Simulation summary

Within r²SCAN, a silver substitutional on niobium in A15 Nb<sub>3</sub>Al (1 of 24 replaced) is found to have a substitution energy of 0.35 eV. Within HSE, a neutral silicon-on-tellurium antisite (site 2 of 2) in Sc<sub>8</sub>SiAs<sub>3</sub>Te<sub>4</sub> (R-3m) (32-atom cell, μ<sub>i</sub> = μ<sub>i</sub>(pure element)) (remark: doubtful: it includes the strain energy of another functional's geometry) is found to have a formation enthalpy of 1.48 eV.